DFT results

Si2CGe (No. 25)
functional: DFT (LDA)
density of states within about 0.4 eV of the Fermi level: 0.119 states/eV per atom

rock-salt HfN (Fm-3m)
functional: DFT-PBEsol
density of states within about 0.4 eV of the Fermi level: 0.302 states/eV per atom